| crystal | symmetry | theory | 1D u_rms(Na) at 0 K [Å] | 1D u_rms(Al) at 0 K [Å] | 1D u_rms(P) at 0 K [Å] | 1D u_rms(O) at 0 K [Å] | 1D u_rms(F) at 0 K [Å] |
|---|---|---|---|---|---|---|---|
| trigonal Na₅AlP₂O₈F₂ | #147 | DFT-r2SCAN | 0.066 | 0.044 | 0.040 | 0.061 | 0.059 |